crystal & method & remark & E(step foot) − E(terrace) [eV] \\
\hline
one adsorbed Ni atom at a close-packed step edge of Ni(100) & r²SCAN+rVV10 & - & -0.385 \\
single Co adatom at a type-A step edge (square microfacet) of Re(0001) & DFT (PBEsol) & functionals disagree on its spin & -1.005 \\